{"formula": "NbFeNiAs", "sg": "Cmcm, #63", "xc": "r²SCAN+rVV10", "formation energy [eV atom⁻¹]": -0.41}
{"formula": "BiAlSe2F4", "sg": "P3, #143", "xc": "r²SCAN+rVV10", "formation energy [eV atom⁻¹]": -2.40}
{"formula": "Nb2Mn3Zn", "sg": "P63/mmc, #194", "xc": "r2SCAN", "formation energy [eV atom⁻¹]": -0.07}
{"formula": "Li3Mn4CuP4", "sg": "P-42m, #111", "xc": "r2SCAN", "formation energy [eV atom⁻¹]": -0.66}
{"formula": "Fe9BeAl17", "sg": "I4mm, #107", "xc": "r2SCAN", "formation energy [eV atom⁻¹]": -0.18}
{"formula": "NiFe2TaO6", "sg": "P1, #1", "xc": "r²SCAN+U", "formation energy [eV atom⁻¹]": -2.08}
{"formula": "TaMn7Ni8Sb8", "sg": "F-43m, #216", "xc": "r2SCAN", "formation energy [eV atom⁻¹]": -0.38}
{"formula": "YNi4PSe4", "sg": "R3, #146", "xc": "r²SCAN+rVV10", "formation energy [eV atom⁻¹]": -0.80}
{"formula": "Na2MnNb2O5", "sg": "R3m, #160", "xc": "r²SCAN+U", "formation energy [eV atom⁻¹]": -2.38}
{"formula": "BaC3P3O9NH10", "sg": "P-1, #2", "xc": "r2SCAN", "formation energy [eV atom⁻¹]": -1.30}
{"formula": "Cr6Pt", "sg": "C2/m, #12", "xc": "r2SCAN", "formation energy [eV atom⁻¹]": -0.10}
{"formula": "β-CoAl", "xc": "r2SCAN", "formation energy [eV atom⁻¹]": -0.54, "lab value": "formation enthalpy -26.4 kcal/mol (CsCl type)"}